Computed values

HSE06@PBE gives AlGaInP<sub>3</sub> (010) (Cm, monoclinic) (5.9 Å film) a CBM depth below vacuum of 4.70 eV. DFT-r2SCAN predicts that PdMnGe (P-62m, hexagonal) has an electronic DOS in a window of about ±0.4 eV centered on the Fermi energy of 0.322 states/eV per atom, a near-E<sub>F</sub> spin polarization of -16.60 % and a largest local spin magnetic moment μ<sub>spin</sub> of 3.738 Bohr magnetons. LAK predicts that a sheet of AlIn3Ga2Se6 has a computed band gap of 2.46 eV. PBE+D3(BJ) predicts that a two-dimensional crystal of ordered NbS<sub>1.5</sub>Te<sub>0.5</sub> (Pmn2<sub>1</sub>, orthorhombic) (2 layers) (remark: doubtful) has a workfunction of 5.73 eV. DFT-PBEsol predicts that Co2HfSi2 (I4/mmm) has an electronic DOS in a window of about ±0.2 eV centered on the Fermi energy of 0.507 states/eV per atom. DFT-PBEsol gives Mo<sub>3</sub>CrC<sub>2</sub>N<sub>2</sub> (11-20) (P-6m2, hexagonal) (4.2 Å film) (remark: doubtful) an electronic DOS in a window of about ±0.2 eV centered on the Fermi energy of 0.682 states/eV per atom. DFT-PBE gives a neutral vacant silicon site (next to 1 Si and 3 Sn) in SnSi<sub>2</sub> (Cm, monoclinic) (30-atom cell, Sn-rich) a formation energy E<sub>f</sub> of 2.01 eV. rSCAN gives W<sub>4</sub>Nb (R-3m, rhombohedral) an electronic DOS in a window of about ±0.4 eV centered on the Fermi energy of 0.386 states/eV per atom.